{"compound": "SrCu3O4", "space_group": "Pm-3n", "method": "r2SCAN+U", "quadrupole coupling size (Cu) [MHz]": 24.2, "highest NQR line (Cu) [MHz]": 12.1, "field gradient Vzz (O) [×10²¹ V/m²]": -12.2, "field gradient's asymmetry (O)": 0.12, "quadrupole coupling size (O) [MHz]": 7.54, "highest NQR line (O) [MHz]": 2.25}
{"compound": "RbBaNpO₄", "space_group": "I4mm", "method": "r2SCAN+U", "quadrupole coupling size (Ba) [MHz]": 44.5, "highest NQR line (Ba) [MHz]": 22.3}
{"compound": "NaTlCaCl6", "space_group": "P-31c", "method": "r2SCAN+rVV10", "quadrupole coupling size (Cl) [MHz]": 24.9, "highest NQR line (Cl) [MHz]": 13.0}
{"compound": "KCrP₂Se₂S₅", "space_group": "C2", "method": "r2SCAN+rVV10", "quadrupole coupling size (Cr) [MHz]": 4.28, "highest NQR line (Cr) [MHz]": 2.14, "field gradient Vzz (P) [×10²¹ V/m²]": 3.33, "field gradient's asymmetry (P)": 0.14, "field gradient Vzz (Se) [×10²¹ V/m²]": 43.1, "field gradient's asymmetry (Se)": 0.59}
{"compound": "Sc6AsP3S2", "space_group": "C2/m", "method": "r²SCAN", "quadrupole coupling size (S) [MHz]": 0.538, "highest NQR line (S) [MHz]": 0.295}
{"compound": "RbYbZrF₇", "space_group": "Cmcm", "method": "r²SCAN", "quadrupole coupling size (Zr) [MHz]": 9.08, "highest NQR line (Zr) [MHz]": 2.71}
{"compound": "Sc₃IrAl₃Si₂", "space_group": "P6̄2m", "method": "r²SCAN", "quadrupole coupling size (Al) [MHz]": 8.88, "highest NQR line (Al) [MHz]": 2.49, "field gradient Vzz (Si) [×10²¹ V/m²]": -1.75, "field gradient's asymmetry (Si)": 0.00}
{"compound": "TaNb₂WSe₈", "space_group": "Imm2", "method": "r2SCAN+rVV10", "quadrupole coupling size (Nb) [MHz]": 59.1, "highest NQR line (Nb) [MHz]": 9.85, "field gradient Vzz (W) [×10²¹ V/m²]": -17.4, "field gradient's asymmetry (W)": 0.02}
{"compound": "ScPd₂Al₃", "space_group": "P6/mmm", "method": "r²SCAN", "quadrupole coupling size (Pd) [MHz]": 3.39, "highest NQR line (Pd) [MHz]": 1.02, "field gradient Vzz (Al) [×10²¹ V/m²]": 2.22, "field gradient's asymmetry (Al)": 0.88, "quadrupole coupling size (Al) [MHz]": 7.86, "highest NQR line (Al) [MHz]": 2.12}
{"compound": "Cs3In(SO4)3", "space_group": "R3c", "method": "r²SCAN", "quadrupole coupling size (In) [MHz]": 5.66, "highest NQR line (In) [MHz]": 0.943, "field gradient Vzz (S) [×10²¹ V/m²]": 3.03, "field gradient's asymmetry (S)": 0.97, "quadrupole coupling size (S) [MHz]": 5.08, "highest NQR line (S) [MHz]": 2.91}
{"compound": "Ni₂PdSb₆", "space_group": "P3̄1m", "method": "r²SCAN", "quadrupole coupling size (Pd) [MHz]": 53.8, "highest NQR line (Pd) [MHz]": 16.1, "field gradient Vzz (Sb) [×10²¹ V/m²]": 12.6, "field gradient's asymmetry (Sb)": 0.58, "quadrupole coupling size (Sb) [MHz]": 166, "highest NQR line (Sb) [MHz]": 47.0}
{"compound": "Cs₂ReI₄Cl₂", "space_group": "C2/m", "method": "r2SCAN+rVV10", "quadrupole coupling size (Re) [MHz]": 620, "highest NQR line (Re) [MHz]": 186, "field gradient Vzz (Cl) [×10²¹ V/m²]": 14.4, "field gradient's asymmetry (Cl)": 0.00, "quadrupole coupling size (Cl) [MHz]": 28.5, "highest NQR line (Cl) [MHz]": 14.3}
{"compound": "SrScNpO₆", "space_group": "P3̄1c", "method": "r²SCAN", "quadrupole coupling size (O) [MHz]": 1.78, "highest NQR line (O) [MHz]": 0.533}
{"compound": "ZnNb₆S₈", "space_group": "P3̄", "method": "r²SCAN", "quadrupole coupling size (Nb) [MHz]": 25.7, "highest NQR line (Nb) [MHz]": 4.21}
{"compound": "NiRh6Ga", "space_group": "C2/m", "method": "r²SCAN", "quadrupole coupling size (Ga) [MHz]": 3.21, "highest NQR line (Ga) [MHz]": 1.65}
{"compound": "Ba₂TaMoN₅", "space_group": "Cmc2₁", "method": "r²SCAN", "quadrupole coupling size (Mo) [MHz]": 4.49, "highest NQR line (Mo) [MHz]": 1.27}
{"compound": "BaPtAs", "space_group": "P213", "method": "r2SCAN+rVV10", "quadrupole coupling size (As) [MHz]": 31.8, "highest NQR line (As) [MHz]": 15.9}
{"compound": "Cs2TcP2", "space_group": "Ibam", "method": "r2SCAN+rVV10", "quadrupole coupling size (Tc) [MHz]": 23.1, "highest NQR line (Tc) [MHz]": 3.83, "field gradient Vzz (P) [×10²¹ V/m²]": -4.99, "field gradient's asymmetry (P)": 0.54}
{"compound": "CsBi(SeO₄)₂", "space_group": "R3̄", "method": "r²SCAN", "quadrupole coupling size (Bi) [MHz]": 28.7, "highest NQR line (Bi) [MHz]": 4.78, "field gradient Vzz (Se) [×10²¹ V/m²]": -6.32, "field gradient's asymmetry (Se)": 0.00}
{"compound": "LaMgPt", "space_group": "P-62m", "method": "r²SCAN", "quadrupole coupling size (Mg) [MHz]": 4.14, "highest NQR line (Mg) [MHz]": 1.23}
{"compound": "GdH₂Cl", "space_group": "R3̄m", "method": "r2SCAN+rVV10", "quadrupole coupling size (Cl) [MHz]": 0.241, "highest NQR line (Cl) [MHz]": 0.120}
{"compound": "LaCu₂Zn₄", "space_group": "I4/mmm", "method": "r²SCAN", "quadrupole coupling size (Cu) [MHz]": 9.72, "highest NQR line (Cu) [MHz]": 4.86, "field gradient Vzz (Zn) [×10²¹ V/m²]": 3.33, "field gradient's asymmetry (Zn)": 0.37, "quadrupole coupling size (Zn) [MHz]": 9.83, "highest NQR line (Zn) [MHz]": 2.87}
{"compound": "HoHS", "space_group": "P-6m2", "method": "r²SCAN", "quadrupole coupling size (S) [MHz]": 2.81, "highest NQR line (S) [MHz]": 1.41}
{"compound": "SZO", "space_group": "R3̄c", "method": "r²SCAN", "quadrupole coupling size (Zr) [MHz]": 9.58, "highest NQR line (Zr) [MHz]": 2.88, "field gradient Vzz (O) [×10²¹ V/m²]": 1.44, "field gradient's asymmetry (O)": 0.65, "quadrupole coupling size (O) [MHz]": 0.889, "highest NQR line (O) [MHz]": 0.249}